Computed values

Compound	System	Theory	Remark	Result
the gas-phase reaction Te(SH)2 → Te(SH) + SH	-	CCSD(T)//PBE0-D3(BJ)	not checked against measurements	bond dissociation enthalpy at 298 K 213.0 kJ/mol
a-Al2O3 (7.2 OH/nm²)	MoCl5 adsorbed on a full inhibitor layer of HCOOH (bound by HCOOH + OH* → CHO2* + H2O; 4.5 per nm²), 1.11 nm² cell, gas at 10 Pa	transition-state theory on HSE06-D3(BJ)//r2SCAN+rVV10	not checked against measurements; one patch of a glass that a learned potential made; the slab has a lower form; with estimated vibrations	log10 of the equilibrium fractional coverage by the intact molecule, ignoring reactions (400 °C) -3.7
VBr(g) + e⁻ → V(g) + Br⁻(g)	-	B2GP-PLYP-D3(BJ)//ωB97X-D3(BJ)	not checked against measurements; a ground state's spin is unsure	thermochemical threshold energy at 0 K 0.36 eV
splitting of surface-bound Si2H6 into 2 surface-bound SiH3 fragments on molybdenum(110) with a pre-existing bromine coverage of 3.6 atoms per nm²	1.12 nm² cell	harmonic transition-state theory on RPBE//rev-vdW-DF2	it may split as it lands; only an estimate, as no saddle converged; further bonds break past the saddle	log10 of the forward rate constant in s⁻¹ (200 °C) 11.0; log10 of the forward rate constant in s⁻¹ (300 °C) 11.1; log10 of the forward rate constant in s⁻¹ (400 °C) 11.2